DFT results

Within SCAN, trigonal Al3 B1 N3 P1 (P3m1) (remark: doubtful: it includes the strain energy of another functional's geometry) is found to have a formation energy per atom of -1.3 eV/atom.
trigonal Ge1 Sb2 Sc2 Te7 (P-3m1) (-1% isotropic strain within the (0001) plane) was studied in B3PW91, where its calculated VBM–CBM gap equals 1.0 eV.
Within PET-OMat-S (machine-learned potential), orthorhombic Al1 Ga2 P1 Sb2 (Imm2) is found to have an atomic volume of 27 Å^3/atom.
Within PET-OMat-S (machine-learned potential), trigonal Ba1 Br6 Ca2 (P-31m) is found to have a formation energy per atom of -2.2 eV/atom.
Within r²SCAN, rhombohedral Ag3 F7 Ti1 (R3m) is found to have a conduction-band effective mass of 0.69 m_0.
Within r²SCAN, tetragonal Al1 Au1 S2 (I-42d) is found to have a conduction-band effective mass of 0.19 m_0.
Within r²SCAN, orthorhombic Cd1 Cu2 Pb1 S2 Se2 (Fmm2) is found to have a ρ of 5.860 g/cc, a mean nearest-neighbor separation of 2.403 Å, a unit-cell edge length a of 8.128 Å, a length of lattice vector b of 8.175 Å, a unit cell dimension c of 11.41 Å and a ⟨dNN⟩ (Pb site, 4-fold coordination) of 2.661 Å.
Within HSE, tetragonal As4 B3 Sc1 (P-4m2) is found to have a lowest ω_opt(Γ) (< 0 if imaginary) of -28.78 cm⁻¹.